With r2SCAN+rVV10, we obtain for I adsorbed on clean Ir(100), coverage 13.6 nm⁻² (cell area 1.18 nm²) (remark: a rebuilt layer, which a real surface needn't reach) a number of back bonds broken in the simulation cell of 16.